Computed values

## hexagonal intermetallic VCrPt<sub>6</sub> in P-6m2
DFT-LDA results
magnetization M: 0.3 Bohr magnetons per atom